Simulation summary

PET-OMAD-S (machine-learned potential) run on In4AsPSb2 (I-4) finished: vL (polycrystal) = 3.756 km/s, polycrystalline transverse sound velocity = 2.018 km/s, Debye temperature (elastic) = 215.0 K
SevenNet-l3i5 (machine-learned potential) run on K2NaIrH6 (Fm-3m) finished: vL (polycrystal) = 3.923 km/s, polycrystalline transverse sound velocity = 2.141 km/s, Debye temperature (elastic) = 299.8 K
DFT (PBEsol) run on Si2Ge3C3 (Cm) finished: vL (polycrystal) = 7.999 km/s, polycrystalline transverse sound velocity = 4.876 km/s, Debye temperature (elastic) = 670.9 K
DFT (PBEsol) run on BaSrRu2Te2O12 (C2) finished: vL (polycrystal) = 5.226 km/s, polycrystalline transverse sound velocity = 2.699 km/s, Debye temperature (elastic) = 367.2 K
DFT (PBEsol) run on MgCdZnSeS2 (C2) finished: vL (polycrystal) = 4.630 km/s, polycrystalline transverse sound velocity = 2.212 km/s, Debye temperature (elastic) = 259.8 K
DFT (PBEsol) run on Ti6Al2PN (C2/m) finished: vL (polycrystal) = 7.459 km/s, polycrystalline transverse sound velocity = 4.261 km/s, Debye temperature (elastic) = 572.1 K
DFT (PBEsol) run on NaCl-type BaTe finished: vL (polycrystal) = 3.260 km/s, polycrystalline transverse sound velocity = 1.841 km/s, Debye temperature (elastic) = 175.7 K
GFN1-xTB (tight binding) run on MgCuAgI4 (I-4) finished: vL (polycrystal) = 2.317 km/s, polycrystalline transverse sound velocity = 1.304 km/s, Debye temperature (elastic) = 132.3 K
MACE-MPA-0 (machine-learned potential) run on Ba4O3 (P-43m) finished: vL (polycrystal) = 2.852 km/s, polycrystalline transverse sound velocity = 1.463 km/s, Debye temperature (elastic) = 152.3 K
MACE-MPA-0 (machine-learned potential) run on Al2In2AsSb3 (C2) finished: vL (polycrystal) = 3.974 km/s, polycrystalline transverse sound velocity = 2.104 km/s, Debye temperature (elastic) = 222.9 K
DFT (PBEsol) run on Fe3Ir8 (C2/m) finished: vL (polycrystal) = 5.308 km/s, polycrystalline transverse sound velocity = 3.094 km/s, Debye temperature (elastic) = 431.3 K
DFT (r2SCAN) run on NaLiMnI3Br (P1) finished: vL (polycrystal) = 1.781 km/s, polycrystalline transverse sound velocity = 0.828 km/s, Debye temperature (elastic) = 81.87 K
DFT (PBEsol) run on Al5P2As3 (C2) finished: vL (polycrystal) = 6.462 km/s, polycrystalline transverse sound velocity = 3.617 km/s, Debye temperature (elastic) = 428.8 K
DFT (PBEsol) run on Hf2Zr4S3 (P-1) finished: vL (polycrystal) = 5.112 km/s, polycrystalline transverse sound velocity = 2.594 km/s, Debye temperature (elastic) = 322.2 K
DFT (PBEsol) run on MgBeGe2P3Sb (P1) finished: vL (polycrystal) = 5.530 km/s, polycrystalline transverse sound velocity = 3.091 km/s, Debye temperature (elastic) = 369.5 K
DFT (PBEsol) run on Ti2TaSi5Ge (P1) finished: vL (polycrystal) = 7.382 km/s, polycrystalline transverse sound velocity = 4.633 km/s, Debye temperature (elastic) = 626.8 K
DFT (PBEsol) run on Ca4Cd3Ag (Im-3m) finished: vL (polycrystal) = 3.560 km/s, polycrystalline transverse sound velocity = 1.919 km/s, Debye temperature (elastic) = 214.9 K
DFT (PBEsol) run on MnAu2Ag6 (C2/m) finished: vL (polycrystal) = 3.790 km/s, polycrystalline transverse sound velocity = 1.702 km/s, Debye temperature (elastic) = 224.6 K
DFT (PBEsol) run on IrIn2BiO8 (Cmmm) (remark: not the ground state) finished: vL (polycrystal) = 5.452 km/s, polycrystalline transverse sound velocity = 2.775 km/s, Debye temperature (elastic) = 396.5 K
DFT (r2SCAN) run on Al5InP2As3Sb (Pmm2) finished: vL (polycrystal) = 5.808 km/s, polycrystalline transverse sound velocity = 3.307 km/s, Debye temperature (elastic) = 380.1 K
DFT (PBEsol) run on KRb2Tl3I6 (C2/m) (remark: doubtful: it relaxed to a cell whose proportions differ from the given one's by over 8%) finished: vL (polycrystal) = 2.121 km/s, polycrystalline transverse sound velocity = 1.103 km/s, Debye temperature (elastic) = 104.2 K
DFT (PBEsol) run on Sr2NiRu3Ge4 (C222) (remark: doubtful: it relaxed to a cell whose proportions differ from the given one's by over 8%) finished: vL (polycrystal) = 4.695 km/s, polycrystalline transverse sound velocity = 2.706 km/s, Debye temperature (elastic) = 339.0 K
DFT (PBEsol) run on TiVO4 (Pmc21) finished: vL (polycrystal) = 5.070 km/s, polycrystalline transverse sound velocity = 2.897 km/s, Debye temperature (elastic) = 381.1 K
N12 run on BaSrMgS2I2 (I4mm) finished: vL (polycrystal) = 3.520 km/s, polycrystalline transverse sound velocity = 1.971 km/s, Debye temperature (elastic) = 210.3 K